With r²SCAN, we obtain for an O vacancy with added 2 F near the interface of amorphous SiO2 on amorphous InGaZnO4 (1.6 Å into the amorphous SiO2 from interface 1) (remark: one site in one model; not checked against measurements) a binding energy (positive if bound) relative to 2 separate atoms of interstitial F 3.8 Å into the amorphous SiO2, Fermi level at mid-gap of amorphous InGaZnO4 of 3.30 eV and a F binding energy, positive when bound, referenced to 2 separate F_i 3.8 Å into a-SiO2, E_F at the CBM of a-InGaZnO4 of 3.30 eV.